At the HSE level, V_{O} in alpha-quartz SiO₂ (charge -1, spin 1/2, about C1 symmetry, nucleus: O with 2 Si at 1.60 to 1.62 Å, 3.74 Å from the atom with the most spin) (remark: a lower, rearranged state exists) shows a ¹⁷O principal hyperfine coupling constant (smallest in magnitude) of -8.32 MHz, an oxygen-17 hyperfine interaction tensor eigenvalue with the middle absolute value of -8.36 MHz, a largest-magnitude principal value of the ¹⁷O hyperfine tensor of -10.6 MHz and a core spin-polarisation contribution to A_iso(¹⁷O) of 0.26 MHz. At the HSE level, a Hᵢ-Sn_{Hf} pair in monoclinic HfO₂ (space group P2₁/c, #14) (charge 0, spin 1/2, about C1 symmetry, nucleus: O with 3 Hf at 2.12 to 2.22 Å and 1 Sn at 2.34 Å, 2.34 Å from the atom with the most spin) (remark: this charge is never the stable one) shows a ¹⁷O principal hyperfine coupling constant (smallest in magnitude) of -41.0 MHz, an oxygen-17 hyperfine interaction tensor eigenvalue with the middle absolute value of -41.1 MHz, a largest-magnitude principal value of the ¹⁷O hyperfine tensor of -65.6 MHz and a core spin-polarisation contribution to A_iso(¹⁷O) of 5.95 MHz.